With rev-vdW-DF2//r²SCAN+rVV10, we obtain for the reaction MoO2Cl2 → MoO2Cl* + Cl* on clean W(110) surface (1.13 nm² cell) (remark: not checked against measurements) a reaction energy (from the separated reactants to the adsorbed products, with the surface annealed) of -4.95 eV.

Calculations on the reaction 7/2 [AlH(CH3)2]2(g) + 1/3 [CuI]3(g) → CuAl2(s) + 4 Al(CH3)3(g) + Al(CH3)2I(g) + 7/2 H2(g) with ωB97M(2) with measured sublimation enthalpies and rev-vdW-DF2's formation energy of the solid (remark: the same calculation in ωB97M-V missed its lab check) yield a reaction enthalpy at 298 K of 1.17 eV.